First-principles data

Compound & Space group & Case & Functional & Remark & Result \\
\hline
rhombohedral Te2Se & R3m & - & LDA & - & computed Eg^dir 0.641 eV \\
tetragonal PtRh3 (100) surface & I4/mmm & 5.7 Å film & r2SCAN & - & DOS near EF (about ±0.2 eV) 1.593 states/eV per atom \\
orthorhombic Au2Cs4AsSb & Amm2 & neutral gold antisite on the antimony site, 32-atom cell & LDA & - & computed widest band gap in the vicinity of the Fermi level 0.478 eV; computed energy gap between occupied and unoccupied states 0.478 eV \\
monoclinic In2TlRbI2Cl2 & P2/m & - & LDA & doubtful & reciprocal of the direction-averaged inverse hole effective mass 0.337 mₑ \\